crystal	space group	system	theory	remark	resonant phonon-scattering frequency [THz]
4H-silicon carbide	No. 186	point defect Al$_{\mathrm{C}}$, polytype 4H, C h-site, defect charge +1, spin 2S = 2	HSE06 (partly with r2SCAN force constants) + T-matrix	not checked against measurements; the defect's scattering is probably a little low; a weak resonance can come from the cell's size; leaves out scattering by the defect's spin or reorientation; from a small supercell, whose images affect the defect strongly	4.7
diamond (carbon)	-	point defect Ni$_{\mathrm{i}}$, neutral charge state	HSE06 (partly with r2SCAN force constants) + T-matrix	not checked against measurements; from a small supercell, whose images affect the defect strongly; rough, as an atom is too loosely held to be harmonic	5.2